Simulation summary

r²SCAN predicts that Mg2CdF6 (magnesium cadmium fluoride) (P-31m) has a calculated E_gap of 5.84 eV.